Calculated properties

clean Si(001)-2×1, with its top layer of Sb, neutral Te atom on Si's site, 2.36 nm² cell | r²SCAN+rVV10 (remark: this method missed its lab check; includes a rearrangement of the surface) | segregation energy from the ninth atomic layer to the third atomic layer (under a dimer row) (negative if favourable) -0.24 eV | segregation energy from the ninth atomic layer to the fourth atomic layer (between the dimer rows) (negative if favourable) -0.12 eV